Within SCAN, rhombohedral TiTaCAl (R3m, No. 160) is found to have a density of states within about 0.2 eV of the Fermi level of 0.318 states/eV per atom and a mean Fermi velocity of 3.820 10⁵ m/s.
orthorhombic B₂NSb (Amm2, No. 38) was studied in DFT-LDA, where its density of states within about 0.4 eV of the Fermi level equals 0.263 states/eV per atom.
Within GGA-PBEsol, orthorhombic La₂ScTa (Pmm2, No. 25) (constrained to the La₂ScV lattice) is found to have a density of states within about 0.2 eV of the Fermi level of 1.678 states/eV per atom and a mean Fermi velocity of 2.036 10⁵ m/s.
Within GGA-PBEsol, tetragonal MgLaYO₄ (I4mm, No. 107) is found to have a formation energy of -3.24 eV/atom.